Computed values

r2SCAN+rVV10 predicts that Cl1 Cs6 Ho21 Te34 (space group C2/m, No. 12) has a mean Bader charge (Cs) of 0.82 e, a mean Bader charge (Ho) of 1.77 e, a mean Bader charge (Te) of -1.21 e and a mean Bader charge (Cl) of -0.87 e.